W₆MoTa (P4/mmm) | DFT-LDA (remark: doubtful: the k-mesh, or the interpolation on it, may be too coarse) | near-Fermi-level density of states (DOS, window half-width ≈ 0.2 eV) 0.403 states/eV per atom